When the surface reaction Al(CH$_{3}$)$_{3}$Br* → Al(CH$_{3}$)$_{3}$* + Br* on the Al-terminated γ-TiAl(110) surface is calculated with harmonic transition-state theory on RPBE//rev-vdW-DF2 (remark: only an estimate, as no saddle converged), the log10(k$_{1}$/s⁻¹), forward step, T = 200 °C is 9.1, the log10(k$_{1}$/s⁻¹), forward step, T = 300 °C is 9.8, the log10(k$_{1}$/s⁻¹), forward step, T = 400 °C is 10.3 and the 300 °C reverse rate constant per site at unit coverages, log10(k/s⁻¹) is 10.1.
We ran harmonic transition-state theory on optB88-vdW//rev-vdW-DF2 on decomposition of adsorbed CH$_{3}$C(CH)(O)C(CH)CH$_{2}$ to adsorbed CH$_{3}$C(O)C(CH)CH$_{2}$ and adsorbed CH on the Ru(10$\bar{1}$1) surface (remark: the same calculation in rev-vdW-DF2 missed its lab check on barriers) and found that its log10(k$_{1}$/s⁻¹), forward step, T = 200 °C is 7.7, its log10(k$_{1}$/s⁻¹), forward step, T = 300 °C is 8.7, its log10(k$_{1}$/s⁻¹), forward step, T = 400 °C is 9.5 and its 300 °C reverse rate constant per site at unit coverages, log10(k/s⁻¹) is -5.1.
When RhF$_{3}$(a) → RhF$_{2}$(a) + F(a) on RhAl(110)-Al/Rh is calculated with harmonic transition-state theory on optB88-vdW//rev-vdW-DF2 (remark: the same calculation in rev-vdW-DF2 missed its lab check on barriers), the log10(k$_{1}$/s⁻¹), forward step, T = 200 °C is 8.2, the log10(k$_{1}$/s⁻¹), forward step, T = 300 °C is 9.0, the log10(k$_{1}$/s⁻¹), forward step, T = 400 °C is 9.5 and the 300 °C reverse rate constant per site at unit coverages, log10(k/s⁻¹) is -0.4.
We ran harmonic transition-state theory on rev-vdW-DF2 on the reaction MoO(PhEt)* → MoO* + PhEt* on Mo(110) (PhEt: ethylbenzene) (remark: this method missed its lab check on barriers; the saddle has no imaginary mode on a rigid slab) and found that its log10(k$_{1}$/s⁻¹), forward step, T = 200 °C is 5.7, its log10(k$_{1}$/s⁻¹), forward step, T = 300 °C is 6.9, its log10(k$_{1}$/s⁻¹), forward step, T = 400 °C is 7.8 and its 300 °C reverse rate constant per site at unit coverages, log10(k/s⁻¹) is 9.4.
When the reaction CH3NCH* → CH3N* + CH* on Si/Ti-terminated C54-TiSi2(131) (axes a < b < c) is calculated with harmonic transition-state theory on optB88-vdW//rev-vdW-DF2 (remark: the same calculation in rev-vdW-DF2 missed its lab check on barriers; the surface itself rearranges), the log10(k$_{1}$/s⁻¹), forward step, T = 200 °C is 2.0, the log10(k$_{1}$/s⁻¹), forward step, T = 300 °C is 4.0, the log10(k$_{1}$/s⁻¹), forward step, T = 400 °C is 5.5 and the 300 °C reverse rate constant per site at unit coverages, log10(k/s⁻¹) is -5.9.
We ran harmonic transition-state theory on rev-vdW-DF2 on Ta(CO)$_{4}$* → Ta(CO)$_{3}$* + CO* on the N-terminated ε-TaN(10$\bar{1}$1) surface (remark: this method missed its lab check on barriers) and found that its log10(k$_{1}$/s⁻¹), forward step, T = 200 °C is 8.8, its log10(k$_{1}$/s⁻¹), forward step, T = 300 °C is 9.4, its log10(k$_{1}$/s⁻¹), forward step, T = 400 °C is 9.8 and its 300 °C reverse rate constant per site at unit coverages, log10(k/s⁻¹) is 5.4.
When SiH$_{2}$Cl(ads) → SiH$_{2}$(ads) + Cl(ads) on the Rh(211) surface is calculated with harmonic transition-state theory on r2SCAN+rVV10//rev-vdW-DF2 (remark: the same calculation in rev-vdW-DF2 missed its lab check on barriers; a bond is so stretched that an adsorbate may be little more than its pieces; the slab's lower magnetic state isn't used), the log10(k$_{1}$/s⁻¹), forward step, T = 200 °C is 11.9, the log10(k$_{1}$/s⁻¹), forward step, T = 300 °C is 12.0 and the log10(k$_{1}$/s⁻¹), forward step, T = 400 °C is 12.0.
When the reaction Al(acac)I2* → Al(acac)I* + I* on Al-terminated θ-CuAl2(001) (acac: acetylacetonate) is calculated with harmonic transition-state theory on RPBE//rev-vdW-DF2 (remark: an adsorbate has partly split), the log10(k$_{1}$/s⁻¹), forward step, T = 200 °C is 11.7, the log10(k$_{1}$/s⁻¹), forward step, T = 300 °C is 11.8 and the log10(k$_{1}$/s⁻¹), forward step, T = 400 °C is 11.9.
We ran harmonic transition-state theory on optB88-vdW//rev-vdW-DF2 on CH$_{2}$NH(ads) → CH$_{2}$N(ads) + H(ads) on the Ir(111) surface (remark: the same calculation in rev-vdW-DF2 missed its lab check on barriers) and found that its log10(k$_{1}$/s⁻¹), forward step, T = 200 °C is 1.1, its log10(k$_{1}$/s⁻¹), forward step, T = 300 °C is 3.3, its log10(k$_{1}$/s⁻¹), forward step, T = 400 °C is 4.8, its 300 °C reverse rate constant per site at unit coverages, log10(k/s⁻¹) is 2.1 and its log10 of the probability of reaction per surface impingement from the gas at 300 °C is -0.2.
We ran harmonic transition-state theory on r2SCAN+rVV10//rev-vdW-DF2 on cyclo[CH$_{2}$CH$_{2}$CH$_{2}$CH$_{2}$CHCH](ads) → cyclo[CH$_{2}$CH$_{2}$CH$_{2}$CHCHCH](ads) + H(ads) over Si-terminated Mo$_{5}$Si$_{3}$ (110) (remark: the same calculation in rev-vdW-DF2 missed its lab check on barriers) and found that its log10(k$_{1}$/s⁻¹), forward step, T = 200 °C is 5.2, its log10(k$_{1}$/s⁻¹), forward step, T = 300 °C is 6.5, its log10(k$_{1}$/s⁻¹), forward step, T = 400 °C is 7.4, its 300 °C reverse rate constant per site at unit coverages, log10(k/s⁻¹) is 7.9 and its log10 of the probability of reaction per surface impingement from the gas at 300 °C is 0.0.
When the reaction Ir(C2H4)(Cp)* → Ir(C2H4)* + (Cp)* on Si-terminated IrSi(011) (axes b < a < c) is calculated with harmonic transition-state theory on rev-vdW-DF2 (remark: this method missed its lab check on barriers), the log10(k$_{1}$/s⁻¹), forward step, T = 200 °C is 9.3, the log10(k$_{1}$/s⁻¹), forward step, T = 300 °C is 9.9, the log10(k$_{1}$/s⁻¹), forward step, T = 400 °C is 10.3 and the 300 °C reverse rate constant per site at unit coverages, log10(k/s⁻¹) is 8.2.
We ran harmonic transition-state theory on RPBE//rev-vdW-DF2 on dissociation of adsorbed Rh(CH$_{2}$CHCH$_{2}$)$_{2}$ into adsorbed Rh(CH$_{2}$CHCH$_{2}$)(CH$_{2}$CCH$_{2}$) and an adsorbed H atom on Si-terminated MnP-type RhSi(011) (axes b < a < c) (remark: the barrier may be too low, as DFT didn't follow the whole path) and found that its log10(k$_{1}$/s⁻¹), forward step, T = 200 °C is 1.8, its log10(k$_{1}$/s⁻¹), forward step, T = 300 °C is 3.9, its log10(k$_{1}$/s⁻¹), forward step, T = 400 °C is 5.3 and its 300 °C reverse rate constant per site at unit coverages, log10(k/s⁻¹) is 2.3.
We ran harmonic transition-state theory on r2SCAN+rVV10//rev-vdW-DF2 on the reaction Al(CH3)2Cl2* → Al(CH3)Cl2* + CH3* on Al/Ni-terminated NiAl(110) (remark: the same calculation in rev-vdW-DF2 missed its lab check on barriers; an earlier saddle may be higher; only an estimate, as no saddle converged) and found that its log10(k$_{1}$/s⁻¹), forward step, T = 200 °C is 3.8, its log10(k$_{1}$/s⁻¹), forward step, T = 300 °C is 5.2, its log10(k$_{1}$/s⁻¹), forward step, T = 400 °C is 6.2 and its 300 °C reverse rate constant per site at unit coverages, log10(k/s⁻¹) is 1.5.
When the reaction MoO2Cl2* + Si* → MoO2Cl* + SiCl* on Mo/Si-terminated tetragonal MoSi2(110) is calculated with harmonic transition-state theory on RPBE//rev-vdW-DF2, the log10 of the site-normalized forward rate constant in s⁻¹ at unit coverages, 200 °C is 5.9, the log10 of the site-normalized forward rate constant in s⁻¹ at unit coverages, 300 °C is 7.3, the log10 of the site-normalized forward rate constant in s⁻¹ at unit coverages, 400 °C is 8.2 and the 300 °C reverse rate constant per site at unit coverages, log10(k/s⁻¹) is 6.8.
When the reaction CH3CHCH2* → CH3CCH2* + H* on Mo/N-terminated β-Mo2N(001) is calculated with harmonic transition-state theory on r2SCAN+rVV10//rev-vdW-DF2 (remark: the same calculation in rev-vdW-DF2 missed its lab check on barriers), the log10(k$_{1}$/s⁻¹), forward step, T = 200 °C is 8.9, the log10(k$_{1}$/s⁻¹), forward step, T = 300 °C is 9.7, the log10(k$_{1}$/s⁻¹), forward step, T = 400 °C is 10.2, the 300 °C reverse rate constant per site at unit coverages, log10(k/s⁻¹) is 7.6 and the log10 of the probability of reaction per surface impingement from the gas at 300 °C is 0.0.
When the reaction cyclo[CH2CH2CH2CH2CH]* → cyclo[CH2CH2CH2CHCH]* + H* on Ni/Si-terminated NiSi(010) (axes b < a < c) is calculated with harmonic transition-state theory on RPBE//rev-vdW-DF2, the log10(k$_{1}$/s⁻¹), forward step, T = 200 °C is 2.5, the log10(k$_{1}$/s⁻¹), forward step, T = 300 °C is 4.3, the log10(k$_{1}$/s⁻¹), forward step, T = 400 °C is 5.6 and the 300 °C reverse rate constant per site at unit coverages, log10(k/s⁻¹) is 1.9.